Compound & Space group & Case & Method & Result \\
\hline
Ca3InGeI5 & P3m1 & compare: mixture & BEEF-vdW against the same mixture & energy in BEEF-vdW above the mixture of its competing phases 62 meV per atom \\
FeMnK$_{3}$S$_{4}$ & P2$_{1}$2$_{1}$2$_{1}$ & - & r2SCAN+rVV10 & net magnetic moment 0.00 μB/atom \\
VCoCuBa$_{3}$O$_{8}$ & Cm & - & r2SCAN & volume 15.4 Å³/atom \\
sodium dithionate (Na$_{2}$S$_{2}$O$_{6}$) & Pnnm & - & PBE & net magnetic moment 0.00 μB/atom \\